Simulation summary

formula, case, method, remark, diagonal component of the surface stress tensor along the 7.23 Å cell edge (tension positive) [N/m], surface stress component perpendicular to the 7.23 Å axis (positive in tension) [N/m], shear surface stress along the 7.23 Å cell edge (absolute value) [N/m]
a free-standing (110) film of 5 cation layers cut from polar orthorhombic (Pmn21) HfO2, "indexed on a 3.4 × 5.1 × 3.8 Å cell, bare", r2SCAN+rVV10, not checked against measurements, 5.13, 4.41, 0.69